Calculated properties

Ta3VZr4C4N4 (space group #156) / DFT-PBE (remark: doubtful: it includes the strain energy of another functional's geometry) / mixing energy relative to TaZrCN and VZrCN in the P3m1 structure: 4.213 meV per atom